First-principles data

Calculations on CSi (F-43m) (stretched along [100] with all other stress components relaxed to a constant 8 GPa hydrostatic pressure, stress and strain in excess of their hydrostatic values) with DFT (r2SCAN) yield a true tensile stress (at 1% tensile strain) of 3.65 GPa, a true tensile stress (at 2.5% tensile strain) of 9.34 GPa, a true tensile stress (at 5% tensile strain) of 19.3 GPa, a true tensile stress (at 7.5% tensile strain) of 29.6 GPa, a true tensile stress (at 10% tensile strain) of 40.1 GPa and a true tensile stress (at 12.5% tensile strain) of 50.5 GPa.

Calculations on O2Ru (P42/mnm) (rutile-type, pulled along [100] with all other stress components at zero) with DFT (PBEsol) (remark: past the first instability in r2SCAN) yield a true tensile stress (at 17.5% tensile strain) of 30.8 GPa, a true tensile stress (at 20% tensile strain) of 36.1 GPa, a true tensile stress (at 22.5% tensile strain) of 40.8 GPa, a true tensile stress (at 25% tensile strain) of 44.4 GPa, a true tensile stress (at 27.5% tensile strain) of 46.3 GPa and a true tensile stress (at 28.8% tensile strain) of 46.6 GPa.

With DFT (r2SCAN), we obtain for ordered Be-for-W substitution (1 per 16 W sites) in W (Im-3m) (neutral W15Be supercell, space group Pm-3m, uniaxial tension along [100], transverse stresses relaxed) a true tensile stress (at 1% tensile strain) of 3.84 GPa, a true tensile stress (at 2.5% tensile strain) of 9.08 GPa, a true tensile stress (at 5% tensile strain) of 16.7 GPa, a true tensile stress (at 7.5% tensile strain) of 22.1 GPa, a true tensile stress (at 10% tensile strain) of 25.2 GPa and a true tensile stress (at 12.5% tensile strain) of 26.7 GPa.

Calculations on ordered Co-for-Ti substitution (1 per 8 Ti sites) in NTi (Fm-3m) (neutral Ti7CoN8 cell of symmetry Fm-3m, in tension along [100], other stresses relaxed) with DFT (r2SCAN) yield a true tensile stress (at 1% tensile strain) of 4.69 GPa, a true tensile stress (at 2.5% tensile strain) of 10.9 GPa, a true tensile stress (at 5% tensile strain) of 19.0 GPa, a true tensile stress (at 7.5% tensile strain) of 25.0 GPa, a true tensile stress (at 10% tensile strain) of 29.1 GPa and a true tensile stress (at 12.5% tensile strain) of 31.5 GPa.

With DFT (r2SCAN), we obtain for AlAs (F-43m) (under a constant hydrostatic tension of 2 GPa, in tension along [100], other stresses relaxed, stress and strain counted from the hydrostatic state) a true tensile stress (at 15% tensile strain) of 13.8 GPa, a true tensile stress (at 17.5% tensile strain) of 16.0 GPa, a true tensile stress (at 20% tensile strain) of 18.1 GPa, a true tensile stress (at 22.5% tensile strain) of 19.9 GPa, a true tensile stress (at 25% tensile strain) of 21.4 GPa and a true tensile stress (at 27.5% tensile strain) of 22.6 GPa.

With DFT (r2SCAN), we obtain for ZrN (Fm-3m) (in uniaxial strain normal to (110), lateral lattice held) a true tensile stress (at 1.2% tensile strain) of 5.31 GPa, a true tensile stress (at 3% tensile strain) of 12.6 GPa, a true tensile stress (at 6% tensile strain) of 22.8 GPa, a true tensile stress (at 9% tensile strain) of 30.9 GPa, a true tensile stress (at 12% tensile strain) of 37.3 GPa and a true tensile stress (at 15% tensile strain) of 41.9 GPa.

With DFT (PBEsol), we obtain for N4Si3 (P31c) (α-Si3N4-type structure, pulled along [10-10], all other stress components zero) a true tensile stress (at 15% tensile strain) of 47.6 GPa, a true tensile stress (at 17.5% tensile strain) of 52.4 GPa, a true tensile stress (at 17.9% tensile strain) of 52.5 GPa, a true tensile stress (at 18.3% tensile strain) of 52.6 GPa, a true tensile stress (at 18.8% tensile strain) of 52.3 GPa and a true tensile stress (at 19.4% tensile strain) of 51.6 GPa.

With DFT (PBEsol), we obtain for Ge (P63/mmc) (hexagonal-diamond structure, in tension along [0001], other stresses relaxed) a true tensile stress (at 1% tensile strain) of 1.48 GPa, a true tensile stress (at 2.5% tensile strain) of 3.56 GPa, a true tensile stress (at 5% tensile strain) of 6.68 GPa, a true tensile stress (at 7.5% tensile strain) of 9.29 GPa, a true tensile stress (at 10% tensile strain) of 11.4 GPa and a true tensile stress (at 12.5% tensile strain) of 12.9 GPa.